Calculated properties

compound	space group	functional	remark	bulk modulus divided by modulus of rigidity	longitudinal speed of sound [km s⁻¹]	S-wave velocity VS [km s⁻¹]	average speed of sound [km s⁻¹]	T_Debye [K]	κ_min [W m-1 K-1]
orthorhombic Ir₂Zr₂Mg	#71	r2SCAN	metallic, and in good metals electrons carry most of the heat	3.67	4.51	2.02	2.28	256	0.68
LaCrMnC2	I-4m2	r2SCAN	metallic, and in good metals electrons carry most of the heat	1.82	5.79	3.26	3.63	457	1.2
tetragonal TaRb₂SBr₅	#107	r2SCAN+rVV10	-	1.91	2.54	1.41	1.57	149	0.30
orthorhombic GaInNiO₄	#74	r2SCAN+U	-	2.44	6.71	3.45	3.87	515	1.5
monoclinic SbNS	#14	r2SCAN+rVV10	-	1.96	2.12	1.17	1.30	124	0.25
orthorhombic ZnEr₂BaO₅	#62	r2SCAN	-	1.99	5.36	2.94	3.28	410	1.1
Sr2Ca6Pt	Fm-3m	r2SCAN	metallic, and in good metals electrons carry most of the heat	1.85	3.36	1.88	2.10	180	0.33
orthorhombic MgBa₂As₂	#72	r2SCAN+rVV10	-	2.18	3.77	2.01	2.24	211	0.43
orthorhombic RuLa₃Ba	#47	r2SCAN	metallic, and in good metals electrons carry most of the heat	1.79	2.59	1.47	1.63	141	0.26
rhombohedral As₈Se₃	#166	r2SCAN+rVV10	metallic, and in good metals electrons carry most of the heat	1.63	3.63	2.11	2.34	246	0.55
monoclinic In₂AuBa₈	#12	r2SCAN	metallic, and in good metals electrons carry most of the heat	1.75	2.30	1.31	1.46	122	0.22
trigonal NiLa₆Ge₂S₁₄	#143	r2SCAN	-	1.95	4.84	2.67	2.98	309	0.69
hexagonal AgBaAs	#187	r2SCAN+rVV10	-	1.61	3.88	2.26	2.51	248	0.52
tetragonal MgAg₂SiTe₄	#121	r2SCAN+rVV10	-	3.42	3.50	1.61	1.81	172	0.38
monoclinic BiAg₅Se₅	#12	r2SCAN	metallic, and in good metals electrons carry most of the heat	2.43	3.10	1.60	1.79	186	0.43
orthorhombic NiY₄Se₃	#65	r2SCAN	metallic, and in good metals electrons carry most of the heat	1.72	4.74	2.72	3.02	312	0.68
monoclinic RuMgO₄	#13	r2SCAN	-	2.18	6.94	3.70	4.14	558	1.6
monoclinic ScPdCa₂O₆	#14	r2SCAN	-	2.18	7.53	4.02	4.49	587	1.7
Ti3NbS6	R-3	r2SCAN	metallic, and in good metals electrons carry most of the heat	1.48	6.23	3.71	4.11	466	1.1
C9H9BrCuN5	P-1	r2SCAN+rVV10	-	2.32	3.93	2.06	2.30	313	0.93
hexagonal AuLa₃SiSe₇	#173	r2SCAN+rVV10	-	1.94	3.98	2.20	2.45	248	0.54
orthorhombic CuMgAs	#62	r2SCAN	-	2.13	5.05	2.71	3.03	356	0.91
trigonal VNbCaO₆	#163	r2SCAN	-	2.29	6.70	3.52	3.94	506	1.4
monoclinic FeV₂Ti₈	#12	r2SCAN	metallic, and in good metals electrons carry most of the heat	2.35	5.76	3.00	3.36	394	1.0
triclinic C₁₈H₁₈CoN₄O₆	#2	r2SCAN+rVV10	-	2.82	4.40	2.16	2.43	343	1.1
monoclinic Y₅Gd₁₁O₂₄	#5	r2SCAN	-	2.36	5.72	2.97	3.33	397	1.0
Y4Al2P	C2/m	r2SCAN	metallic, and in good metals electrons carry most of the heat	2.31	5.00	2.62	2.93	294	0.65
Ti6RhPd5	Immm	r2SCAN	metallic, and in good metals electrons carry most of the heat	2.70	5.54	2.76	3.09	371	1.0
orthorhombic FeScSi₂	#55	r2SCAN	metallic, and in good metals electrons carry most of the heat	1.29	7.43	4.59	5.06	622	1.6
orthorhombic GaBa₃O	#62	r2SCAN+rVV10	metallic, and in good metals electrons carry most of the heat	2.31	3.33	1.75	1.95	185	0.38
rhombohedral HoTlSe₂	#166	r2SCAN+rVV10	-	1.70	3.29	1.89	2.10	205	0.43
WMo3Te4Se4	P3m1	r2SCAN+rVV10	-	1.36	3.39	2.06	2.28	239	0.52